First-principles data

Q: What does PBEsol give for LaZn2 in Imma (+0.8% biaxial strain in the (001) plane)?
A: The computed energy band gap is 0.00 eV.